Computed values

Task: estimate the HSE06-D3//r²SCAN+rVV10 result for atomic O adsorbed on fluorinated rutile SnO2(110), with 4.7 terminal F and 4.7 bridging F per nm² (surface concentration 0.78E14 cm-2) (remark: not checked against measurements; depends on the slab's thickness).
Answer: E_ads (negative for stable adsorption) -0.46 eV and adsorption energy with respect to 1/2 O2(g) 2.25 eV

Q: What does HSE06 on r²SCAN geometries give for c-Ge (Fd-3m) at a substitutional In doping level of 6.8×10²⁰ cm⁻³ (atomic fraction 1.56%) (periodic dopants in the neutral charge state, undoped r2SCAN lattice vectors, spin-orbit effects omitted, bottom of the conduction band taken at L) (remark: this method missed its lab check; the band edge that is followed isn't the host's outermost in this method)?
A: The calculated ΔEg (undoped host, same hole density, jellium background) is -0.015 eV.